## SnCrKSe4 [Pm, #6]
r²SCAN+rVV10 results
energy separation to the next band at the valence band maximum: 0.06 eV
minimum interband spacing to the next-higher band over near-edge electron states: 1.13 eV
smallest energy separation to the next band among states near the valence band maximum: 0.00 eV

## indium selenide chloride (InSeCl) [Pmmn, #59]
r²SCAN+rVV10 results
energy separation to the next band at the valence band maximum: 1.09 eV
minimum interband spacing to the next-higher band over near-edge electron states: 0.05 eV
smallest energy separation to the next band among states near the valence band maximum: 0.91 eV
mean conduction-band effective mass parallel to the layers: 0.27 mₑ

## K2CN2 [C2/m]
r²SCAN+rVV10 results
energy separation to the next band at the valence band maximum: 0.15 eV
minimum interband spacing to the next-higher band over near-edge electron states: 1.18 eV
minimum direct VB1–VB2 splitting near the VBM: 0.07 eV

## AlTcSi [P4/nmm, #129]
r²SCAN+rVV10 results
energy separation to the next band at the valence band maximum: 0.09 eV
minimum interband spacing to the next-higher band over near-edge electron states: 1.65 eV
smallest energy separation to the next band among states near the valence band maximum: 0.07 eV
average effective mass of the heavier carrier: 0.62 mₑ
contrast between electron and hole directions: 18.1

## ZnIn2S4 [P63mc]
r²SCAN+rVV10 results
energy separation to the next band at the valence band maximum: 0.00 eV
minimum interband spacing to the next-higher band over near-edge electron states: 0.39 eV
smallest energy separation to the next band among states near the valence band maximum: 0.00 eV
avg. intralayer hole eff. mass: 0.54 mₑ

## tetragonal PTO [P4mm, #99]
r²SCAN+rVV10 results
energy separation to the next band at the valence band maximum: 2.03 eV
minimum interband spacing to the next-higher band over near-edge electron states: 1.01 eV
smallest energy separation to the next band among states near the valence band maximum: 1.87 eV

## K2SrTa2O7 [I4/mmm]
r²SCAN results
energy separation to the next band at the valence band maximum: 0.04 eV
minimum interband spacing to the next-higher band over near-edge electron states: 0.10 eV
smallest energy separation to the next band among states near the valence band maximum: 0.00 eV

## CsCrBr3 [C2/c]
r²SCAN+rVV10 results
energy separation to the next band at the valence band maximum: 1.14 eV
minimum interband spacing to the next-higher band over near-edge electron states: 1.80 eV
smallest energy separation to the next band among states near the valence band maximum: 0.95 eV

## CsAgO2 [Cmcm]
r²SCAN results
energy separation to the next band at the valence band maximum: 0.09 eV
minimum interband spacing to the next-higher band over near-edge electron states: 0.00 eV
smallest energy separation to the next band among states near the valence band maximum: 0.00 eV
absolute CBM offset between spin channels: 0.00 eV
energy separation between the VBM and the opposite-spin valence band edge: 0.00 eV

## YH2Br [R-3m, #166]
r²SCAN+rVV10 results
energy separation to the next band at the valence band maximum: 1.98 eV
minimum interband spacing to the next-higher band over near-edge electron states: 0.35 eV
smallest energy separation to the next band among states near the valence band maximum: 1.63 eV
average effective mass of the heavier carrier: 0.84 mₑ
mean effective mass ratio max(me*, mh*)/min(me*, mh*): 2.91

## Nb3Pb2TlO10 [P3m1, #156]
r²SCAN results
energy separation to the next band at the valence band maximum: 0.09 eV
minimum interband spacing to the next-higher band over near-edge electron states: 0.36 eV
smallest energy separation to the next band among states near the valence band maximum: 0.00 eV
absolute CBM offset between spin channels: 0.00 eV
energy separation between the VBM and the opposite-spin valence band edge: 0.00 eV

## Zr2HfCl6 [Cm, #8]
r²SCAN+rVV10 results
energy separation to the next band at the valence band maximum: 0.01 eV
minimum interband spacing to the next-higher band over near-edge electron states: 0.03 eV
smallest energy separation to the next band among states near the valence band maximum: 0.00 eV
avg. intralayer hole eff. mass: 0.45 mₑ

## Ga2Ca2O2Se3 [P-3m1, #164]
r²SCAN+rVV10 results
energy separation to the next band at the valence band maximum: 0.00 eV
minimum interband spacing to the next-higher band over near-edge electron states: 0.45 eV
smallest energy separation to the next band among states near the valence band maximum: 0.00 eV
avg. intralayer hole eff. mass: 0.81 mₑ

## ZnLiNaO2 [P3m1, #156]
r²SCAN results
energy separation to the next band at the valence band maximum: 0.00 eV
smallest energy separation to the next band among states near the valence band maximum: 0.00 eV
absolute CBM offset between spin channels: 0.00 eV
energy separation between the VBM and the opposite-spin valence band edge: 0.00 eV

## AgRbTe [P4/nmm, #129]
r²SCAN+rVV10 results
energy separation to the next band at the valence band maximum: 0.00 eV
minimum interband spacing to the next-higher band over near-edge electron states: 0.41 eV
smallest energy separation to the next band among states near the valence band maximum: 0.00 eV

## Ga2Mn2S5 [P-3m1, #164]
r²SCAN+rVV10 results
energy separation to the next band at the valence band maximum: 0.47 eV
minimum interband spacing to the next-higher band over near-edge electron states: 0.24 eV
smallest energy separation to the next band among states near the valence band maximum: 0.31 eV

## NaCdO2H [Cmcm, #63]
r²SCAN+rVV10 results
energy separation to the next band at the valence band maximum: 0.03 eV
minimum interband spacing to the next-higher band over near-edge electron states: 2.21 eV
smallest energy separation to the next band among states near the valence band maximum: 0.00 eV
mean conduction-band effective mass parallel to the layers: 0.24 mₑ

## Cd3PCl3 [P-3m1]
r²SCAN+rVV10 results
energy separation to the next band at the valence band maximum: 0.22 eV
minimum interband spacing to the next-higher band over near-edge electron states: 1.34 eV
smallest energy separation to the next band among states near the valence band maximum: 0.00 eV
limited conduction-band density-of-states mass: 0.28 mₑ

## Sn2HfSeS5 [P3m1, #156]
r²SCAN+rVV10 results
energy separation to the next band at the valence band maximum: 0.00 eV
minimum interband spacing to the next-higher band over near-edge electron states: 0.08 eV
smallest energy separation to the next band among states near the valence band maximum: 0.00 eV

## CrCsH3 [I4/mcm, #140]
r²SCAN+rVV10 results
energy separation to the next band at the valence band maximum: 0.36 eV
minimum interband spacing to the next-higher band over near-edge electron states: 0.00 eV
smallest energy separation to the next band among states near the valence band maximum: 0.00 eV

## Mn4KAs3 [R-3m, #166]
r²SCAN+rVV10 results
energy separation to the next band at the valence band maximum: 0.00 eV
minimum interband spacing to the next-higher band over near-edge electron states: 0.21 eV
smallest energy separation to the next band among states near the valence band maximum: 0.00 eV

## ZnSr2O2Cl2 [I4/mmm, #139]
r²SCAN+rVV10 results
energy separation to the next band at the valence band maximum: 1.60 eV
minimum interband spacing to the next-higher band over near-edge electron states: 0.74 eV
smallest energy separation to the next band among states near the valence band maximum: 1.55 eV
absolute CBM offset between spin channels: 0.00 eV
energy separation between the VBM and the opposite-spin valence band edge: 0.00 eV
average effective mass of the heavier carrier: 0.73 mₑ

## BiMnK [P4/nmm, #129]
r²SCAN+rVV10 results
energy separation to the next band at the valence band maximum: 0.00 eV
minimum interband spacing to the next-higher band over near-edge electron states: 0.50 eV
smallest energy separation to the next band among states near the valence band maximum: 0.00 eV